When a 2D slab of MoReSe<sub>4</sub> (uniaxial Δa/a<sub>0</sub> = -0.5%, with a the shortest lattice vector) is calculated with WC, the electron work function is 4.6 eV.